DFT results

## In2Ag2Au2BiSb (Amm2)
PET-OMAD-S (machine-learned potential) results
shear modulus (Hill average): 18.49 GPa
Young's modulus (Hill average): 51.34 GPa
highest zone-centre vibration of the computed cell: 150.1 cm⁻¹
Poisson's ratio (Hill average): 0.388
longitudinal speed of sound in a polycrystal: 3.003 km/s
transverse speed of sound in a polycrystal: 1.283 km/s